Simulation summary

HISS gives a nitrogen interstitial in HZO (space group Pc, no. 7) (M_tot = 0 μ_B at q = -1, M_tot = 1 μ_B at q = -2) (remark: one charge is never the lowest (negative U); such barriers missed their lab check, and real ones can be far lower) a classical capture barrier from the configuration-coordinate curves (electron capture at charge -1) of 0.35 eV.
HSE06 gives wurtzite Zn0.67Mg0.33O with Ge on 4.17% of the cation sites and compensating vacancies on 4.17% of the cation sites (stress-free, one quasi-random Zn28Mg16Ge2O48 cell) (remark: not checked against measurements) a longitudinal sound speed along c at open circuit of 6.37 km/s.
HSE06 ΔSCF on r2SCAN+rVV10 geometries gives a surface Hf atom (bonded to 5 O, and to O of the adsorbate; 1.8 Å below the adsorbate-free surface's top heavy atom) beside reacted acetylacetone (enol) (split into C5H7O2 (on Hf) and H (on O)) on clean amorphous HfO2 surface (at a coverage of 0.84/nm²) (remark: its lab check passed, but had no case like this; one small patch, and a learned potential made the glass; other products may be lower; less sure for a transition metal in a compound) a core-level Hf 4f7/2 binding-energy shift (relative to the substrate's own line) of 0.34 eV.
ωB97M-V//ωB97X-D3(BJ) gives the gas-phase dissociative electron attachment e⁻ + LaH(OiPr)2 → La(OiPr)2 + H⁻ (remark: not checked against measurements) a thermochemical threshold energy at 0 K of 2.12 eV.
binary-encounter-Bethe (BEB) theory on Hartree-Fock orbitals with an ωB97M-V threshold predicts that gaseous Mn(CO)2 (name: dicarbonylmanganese) (remark: not checked against measurements) has an electron-impact ionization rate coefficient (Maxwellian electrons, kT = 2 eV) of 8.2e-16 m³/s and an electron-impact ionization rate coefficient (Maxwellian electrons, kT = 3 eV) of 3.5e-15 m³/s.
transition-state theory on r2SCAN+rVV10 gives one triplet O2 molecule in Sc2O3 glass (closest guest–host pair O···Sc at 2.22 Å, in one cell's bottleneck centred 1.57 Å from the nearest atom of the glass without the guest) (remark: not checked against measurements; a learned potential made the glass; bonds of the glass change; the search can miss sites where the gas takes an electron or reacts; for the intact gas, which may also react with the glass; what the saddle joins is unconfirmed; the gas is partly an ion, which semilocal DFT favours; some of the gas's spin passes to the glass; a lower path may be missing; the top is approximate, as no saddle converged; uncertain by an order of magnitude or more; a real film may be far more permeable) a log10 of the permeability in mol/(m s Pa) (that cell's, dilute gas, 25 °C) of -75.2, a log10 of the permeability in mol/(m s Pa) (that cell's, dilute gas, 200 °C) of -53.3 and a log10 of the permeability in mol/(m s Pa) (that cell's, dilute gas, 400 °C) of -42.2.
PBEsol at r2SCAN's lattice gives a silicon dopant on an aluminum site adjacent to a calcium dopant on a lanthanum site in rhombohedral perovskite lanthanum aluminate (charge state 0, C1 symmetry) a mean distance from Si to 6 O neighbours (for the defect's Si) of 1.820 Å.
RPBE at r2SCAN's lattice gives a hydrogen interstitial adjacent to a hafnium dopant on an aluminum site in wurtzite aluminum nitride (space group P6_3mc, no. 186) (charge -1, C1 symmetry, local vibrational mode: the highest of 3, mainly a stretch of Hf-H) a harmonic wavenumber of 1794 cm-1.